| Crystal | Symmetry | Method | Remark | Result |
|---|---|---|---|---|
| orthorhombic Sn$_2$Pd$_2$NbY | Pmn2$_1$ | r²SCAN with spin–orbit coupling | The undoped crystal's own electrons and holes change the coefficient by 10 μV/K or more up to 10¹⁹ per cm³ at 600 K and up to 10²⁰ at 900 K, and the second set's often at heavier doping and lower temperature too. Those values, of which some even have their sign reversed, hang on the gap, and on giving electrons and holes the same relaxation time. HSE06 gives these bands a gap of 0.54 eV | undoped conductivity over relaxation time (c, 300 K) 0.00079 ×10¹⁸ per Ω m s; undoped conductivity over relaxation time (c, 600 K) 0.15 ×10¹⁸ per Ω m s; undoped conductivity over relaxation time (c, 900 K) 1.2 ×10¹⁸ per Ω m s |
| rhombohedral Sn$_3$Bi$_2$Se$_6$ | R-3m | r²SCAN with spin–orbit coupling | The undoped crystal's own electrons and holes change the coefficient by 10 μV/K or more up to 10¹⁹ per cm³ at 300 K, up to 10²⁰ at 600 K and up to 10²⁰ at 900 K, and the second set's often at heavier doping and lower temperature too. Those values hang on the overlap, and on giving electrons and holes the same relaxation time. r2SCAN can close a real gap. HSE06 gives these bands a gap of 0.06 eV | undoped conductivity over relaxation time (300 K) 2.4 ×10¹⁸ per Ω m s; undoped conductivity over relaxation time (600 K) 5.9 ×10¹⁸ per Ω m s; undoped conductivity over relaxation time (900 K) 9.3 ×10¹⁸ per Ω m s |
| CrGa4 | Im-3m | HSE06 with spin–orbit coupling | - | undoped conductivity over relaxation time (300 K) 31 ×10¹⁸ per Ω m s; undoped conductivity over relaxation time (600 K) 34 ×10¹⁸ per Ω m s; undoped conductivity over relaxation time (900 K) 39 ×10¹⁸ per Ω m s |
| AgGaOS | P21/c | r²SCAN with spin–orbit coupling | The undoped crystal's own electrons and holes change the coefficient by 10 μV/K or more up to 10¹⁸ per cm³ at 900 K, and the second set's often at heavier doping and lower temperature too. Those values hang on the gap, and on giving electrons and holes the same relaxation time. r2SCAN usually makes a gap too narrow. HSE06 gives these bands a gap of 1.91 eV | undoped conductivity over relaxation time (best conducting, 900 K) 0.0076 ×10¹⁸ per Ω m s; undoped conductivity over relaxation time (second, 900 K) 0.0058 ×10¹⁸ per Ω m s; undoped conductivity over relaxation time (third, 900 K) 0.0056 ×10¹⁸ per Ω m s |